AlH$_{4}$I$_{3}$Sr$_{2}$ (space group P2$_{1}$, #4)
functional: r²SCAN+rVV10
crystal density: 3.62 g/cm^3
decomposition energy (negative if stable): 40 meV/atom
crystal binding energy relative to isolated atoms: 3.14 eV/atom

Sr3SnSe4 (space group I4132)
functional: HSE06
calculated E$_{g}$: 2.66 eV

PrNiP2 (space group I-4m2), (111) surface
functional: RPBE
E$_{ads}$(C) from RPBE: 2.24 eV
ΔE$_{ads}$(CH$_{3}$) at the RPBE level: 0.33 eV
C adsorption energy minus CH$_{3}$ adsorption energy (RPBE): 1.91 eV

TiRe (B$_{2}$) for Re richness = 0
functional: PBE
⟨γ⟩: 1.54 J m⁻²
average surface stress f: 0.0133 N/m